1. lanthanum zirconate [Fd-3m]: HSE06+D3 calculated minimum direct band gap 5.65 eV